orthorhombic RuCo3 (space group Cmmm) / MACE-MPA-0 (machine-learned potential) / V/N: 12 Å³ per atom
Hf3P2S3 (space group P-62m) / PBEsol / V/N: 19 Å³ per atom
BaMnS3 (space group P63/mmc) / MACE-MPA-0 (machine-learned potential) (remark: without LO-TO splitting) / highest-frequency Γ mode without LO–TO splitting: 303 1/cm
Al3As3N8 (space group Pm) / SevenNet-l3i5 (machine-learned potential) / V/N: 12 Å³ per atom
monoclinic Al6N5P (space group Cm) / PET-OMat-S (machine-learned potential) / enthalpy of formation: -1.2 eV/atom
orthorhombic BaHfTi2O7 (space group Imma), at 16 GPa / PBEsol / V/N: 11 Å³ per atom
rhombohedral Y2ScInN4 (space group R3m), -1.5% biaxial strain in the (0001) plane / PET-MAD-S 1.6 (machine-learned potential) / strain energy per atom: 7.404 meV per atom / ⟨σ∥⟩ (tension positive): -6.063 GPa
tetragonal WNi (space group P4/mmm) / CHGNet 0.3.0 (machine-learned potential) / V/N: 13 Å³ per atom
orthorhombic In2Ga2AlN5 (space group Imm2), +2% biaxial strain in the (001) plane, other dimensions held / PBEsol / mh* (harmonic average over directions): 0.233 m0 / strain energy per atom: 10.73 meV per atom / ⟨σ∥⟩ (tension positive): 6.692 GPa
tetragonal AlAu2 (space group I4/mmm), on the lattice of ScAu2 / PBE / electronic DOS in a window of about ±0.2 eV centered on the Fermi energy: 0.307 states/eV per atom / mean carrier speed at the Fermi energy: 10.39 10⁵ m/s
PbSi2N4 (space group Pm), at 10 GPa / GLLB-SC / mh* (harmonic average over directions): 1.055 m0
cubic ZrRu3C (space group Pm-3m) / PET-OMat-S (machine-learned potential) / V/N: 14 Å³ per atom
CoRh (space group P-6m2) / PBE / net magnetization: 1.2 μB/atom
zinc-blende SiGe, +1.8% shear strain between [110] and [001] / GW (G0W0@PBE) / computed minimum vertical band gap: 2.416 eV
rhombohedral Li2GaAlGe2 (space group R3m), +1.8% shear strain between [11-20] and [0001] / PBE / lowest optical phonon frequency at Γ (imaginary shown as negative): 65.17 1/cm
WSSe, isolated sheet, +2% uniaxial strain along a shortest lattice vector / vdW-DF-C09 / effective mass of electrons: 0.35 m0